Calculated properties

With r²SCAN+rVV10, we obtain for Tl3AsSe3 [R3m, rhombohedral] a me* of 0.33 m0.
Calculations on Li8As2Te [Immm, orthorhombic] with DFT (r2SCAN) yield a me* of 0.38 m0.